Computed values

formula, space group, case, theory, result
Cu2InBS4, I-4, (101) surface, r2SCAN meta-GGA, surface energy 0.38 J/m2
příbramite (copper antimony diselenide), Pnma, -, "derived from HSE06, and from the study of doping limits (r2SCAN+rVV10, against HSE06's band edges)", span between the two doping limits 1.04 eV
monoclinic CuNbTe2, P2_1/m, -, r2SCAN+rVV10, net magnetic moment 0.00 μB/atom
orthorhombic Ca24Mg7HgO32, Fmmm, -, r2SCAN0, volume 12.7 Å³/atom